First-principles data

1. MnSb2S4 in P-1, Cl substituting for S (site 2 of 4), 1 in 16: DFT-HSE06 (remark: not the ground state; doubtful: it includes the strain energy of another functional's geometry) substitution energy 0.59 eV